DFT results

compound; symmetry; system; functional; result
B₂CoFeNi₂; No. 42; (110) face, 3.6 Å slab; GGA-PBE; "average nearest-neighbor distance ⟨dNN⟩ 1.954 angstrom; slab thickness between the outermost nuclei 2.480 angstrom; separation of the closest pair of atoms 1.816 angstrom"
InN₄Sc₂Y; No. 119; (100) face, 4.6 Å slab; GGA-PBEsol; "average nearest-neighbor distance ⟨dNN⟩ 2.170 angstrom; slab thickness between the outermost nuclei 2.677 angstrom; separation of the closest pair of atoms 2.089 angstrom"
rock salt MgO; -; (001) face, 10.5 Å slab; r²SCAN; "average nearest-neighbor distance ⟨dNN⟩ 2.090 angstrom; slab thickness between the outermost nuclei 8.437 angstrom; separation of the closest pair of atoms 2.080 angstrom"
BiC₂Nb; No. 160; atomically thin sheet, 4 ML; PBE+D3(BJ); "average nearest-neighbor distance ⟨dNN⟩ 2.117 angstrom; geometric thickness (center to center of the outermost atoms) 25.11 angstrom; mean interlayer spacing ⟨d⟩ 7.144 angstrom"
HgTe₆Zn₅; No. 8; (010) face, 6.5 Å slab; r²SCAN; "average nearest-neighbor distance ⟨dNN⟩ 2.623 angstrom; slab thickness between the outermost nuclei 5.051 angstrom; separation of the closest pair of atoms 2.598 angstrom"
Cd3SeTe2; P3m1; (11-20) surface, 8.9 Å film; LDA; "average nearest-neighbor distance ⟨dNN⟩ 2.644 angstrom; slab thickness between the outermost nuclei 7.359 angstrom; separation of the closest pair of atoms 2.545 angstrom"
GeBi2I2; R-3m; sheet, 1 layer; PBE+D3(BJ); "average nearest-neighbor distance ⟨dNN⟩ 3.060 angstrom; geometric thickness (center to center of the outermost atoms) 7.323 angstrom; unit-cell parameter a 4.302 angstrom"
Cd₂MgO₃; No. 156; (112̄0) face, 5.1 Å slab; GGA-PBEsol; "average nearest-neighbor distance ⟨dNN⟩ 2.010 angstrom; slab thickness between the outermost nuclei 3.707 angstrom; separation of the closest pair of atoms 1.880 angstrom"
FeNi₂Zn; No. 47; (110) face, 6.1 Å slab; GGA-PBEsol; "average nearest-neighbor distance ⟨dNN⟩ 2.424 angstrom; slab thickness between the outermost nuclei 4.465 angstrom; separation of the closest pair of atoms 2.400 angstrom"
GeSiCSn; P3m1; (11-20) surface, 3.7 Å film; GGA-PBEsol; "average nearest-neighbor distance ⟨dNN⟩ 1.992 angstrom; slab thickness between the outermost nuclei 2.901 angstrom; separation of the closest pair of atoms 1.772 angstrom"
Mo₂STe₃; No. 26; atomically thin sheet, thickness 1 layer; rev-vdW-DF2; "average nearest-neighbor distance ⟨dNN⟩ 2.569 angstrom; geometric thickness (center to center of the outermost atoms) 3.769 angstrom; unit-cell parameter a 3.435 angstrom; unit cell dimension b 5.930 angstrom"
CCdSSi; No. 156; (112̄0) face, 8.3 Å slab; GGA-PBEsol; "average nearest-neighbor distance ⟨dNN⟩ 2.032 angstrom; slab thickness between the outermost nuclei 7.897 angstrom; separation of the closest pair of atoms 1.775 angstrom"
AlGa; No. 39; (100) face, 4.6 Å slab; GGA-PBE; "average nearest-neighbor distance ⟨dNN⟩ 2.539 angstrom; slab thickness between the outermost nuclei 2.656 angstrom; separation of the closest pair of atoms 2.539 angstrom"
CaPd2As2; -; (100) film, about 9 Å thick (on the ordered crystal's own axes), with Sb for the outermost As; GGA-PBEsol; "average nearest-neighbor distance ⟨dNN⟩ 2.604 angstrom; geometric thickness (center to center of the outermost atoms) 7.665 angstrom; distance from a substituent to the closest unsubstituted atom of the slab 2.560 angstrom"
AsGaIn₂Sb₂; No. 156; (112̄0) face, 4.5 Å slab; GGA-PBE; "average nearest-neighbor distance ⟨dNN⟩ 2.640 angstrom; slab thickness between the outermost nuclei 3.142 angstrom; separation of the closest pair of atoms 2.472 angstrom"
Co₂Pd; -; (110) surface slab, film thickness ~7 Å, {100}-oriented with respect to the parent cubic axes, Ag in place of the outermost Pd; GGA-PBEsol; "average nearest-neighbor distance ⟨dNN⟩ 2.400 angstrom; geometric thickness (center to center of the outermost atoms) 6.038 angstrom; distance from a substituent to the closest unsubstituted atom of the slab 2.719 angstrom"
PbSi₅; No. 12; (110) face, 3.9 Å slab; GGA-PBEsol; "average nearest-neighbor distance ⟨dNN⟩ 2.428 angstrom; slab thickness between the outermost nuclei 3.538 angstrom; separation of the closest pair of atoms 2.280 angstrom"
LaAl3; -; (0001) film, about 9 Å thick, with In for the outermost Al; GGA-PBEsol; "average nearest-neighbor distance ⟨dNN⟩ 2.947 angstrom; geometric thickness (center to center of the outermost atoms) 7.276 angstrom; distance from a substituent to the closest unsubstituted atom of the slab 3.014 angstrom"
BCoFe; No. 69; (110) face, 7.1 Å slab; GGA-PBEsol; "average nearest-neighbor distance ⟨dNN⟩ 2.022 angstrom; slab thickness between the outermost nuclei 6.347 angstrom; separation of the closest pair of atoms 1.930 angstrom"
AlHf₂Ni₂; No. 127; (100) face, 10.5 Å slab; GGA-PBE; "average nearest-neighbor distance ⟨dNN⟩ 2.567 angstrom; slab thickness between the outermost nuclei 9.011 angstrom; separation of the closest pair of atoms 2.495 angstrom"
HfO₈TiZr₂; No. 65; (010) face, 3.4 Å slab; r²SCAN; "average nearest-neighbor distance ⟨dNN⟩ 1.994 angstrom; slab thickness between the outermost nuclei 2.459 angstrom; separation of the closest pair of atoms 1.946 angstrom"
BiGa₂In₂P₃; No. 8; (010) face, 10.2 Å slab; GGA-PBEsol; "average nearest-neighbor distance ⟨dNN⟩ 2.448 angstrom; slab thickness between the outermost nuclei 9.510 angstrom; separation of the closest pair of atoms 2.324 angstrom"
AlLiS₂; No. 156; (112̄0) face, 7.5 Å slab; GGA-PBEsol; "average nearest-neighbor distance ⟨dNN⟩ 2.233 angstrom; slab thickness between the outermost nuclei 6.578 angstrom; separation of the closest pair of atoms 2.109 angstrom"
Au₉HgSn₂; No. 5; (100) face, 13.1 Å slab; GGA-PBE; "average nearest-neighbor distance ⟨dNN⟩ 2.827 angstrom; slab thickness between the outermost nuclei 12.46 angstrom; separation of the closest pair of atoms 2.666 angstrom"
PbS₃Sn₄Te₂; No. 160; (112̄0) face, 6.5 Å slab; GGA-PBE; "average nearest-neighbor distance ⟨dNN⟩ 2.697 angstrom; slab thickness between the outermost nuclei 4.481 angstrom; separation of the closest pair of atoms 2.425 angstrom"
B₂FeNi; No. 38; (010) face, 8.6 Å slab; GGA-PBEsol; "average nearest-neighbor distance ⟨dNN⟩ 1.926 angstrom; slab thickness between the outermost nuclei 7.084 angstrom; separation of the closest pair of atoms 1.747 angstrom"
Ge₂NiPt; -; (010) surface slab, film thickness ~11 Å, plane indexed on the ordered lattice, Al replacing the outermost Ge atoms; GGA-PBE; "average nearest-neighbor distance ⟨dNN⟩ 2.435 angstrom; geometric thickness (center to center of the outermost atoms) 9.883 angstrom; distance from a substituent to the closest unsubstituted atom of the slab 2.387 angstrom"
Ag₃Cu₄Pt; No. 160; (112̄0) face, 4.1 Å slab; GGA-PBEsol; "average nearest-neighbor distance ⟨dNN⟩ 2.536 angstrom; slab thickness between the outermost nuclei 2.911 angstrom; separation of the closest pair of atoms 2.319 angstrom"
CdBe4S3Se2; R3m; (11-20) surface, 7.2 Å film; r²SCAN; "average nearest-neighbor distance ⟨dNN⟩ 2.117 angstrom; slab thickness between the outermost nuclei 6.664 angstrom; separation of the closest pair of atoms 2.004 angstrom"
TaNbB2; Amm2; (010) surface, 8.2 Å film; GGA-PBEsol; "average nearest-neighbor distance ⟨dNN⟩ 2.073 angstrom; slab thickness between the outermost nuclei 6.400 angstrom; separation of the closest pair of atoms 1.788 angstrom"
AlB₂; No. 191; (112̄0) face, 7.5 Å slab; GGA-PBEsol; "average nearest-neighbor distance ⟨dNN⟩ 1.910 angstrom; slab thickness between the outermost nuclei 6.431 angstrom; separation of the closest pair of atoms 1.656 angstrom"
CoMo₂; No. 140; (101) face, 7.4 Å slab; GGA-PBEsol; "average nearest-neighbor distance ⟨dNN⟩ 2.413 angstrom; slab thickness between the outermost nuclei 5.769 angstrom; separation of the closest pair of atoms 2.356 angstrom"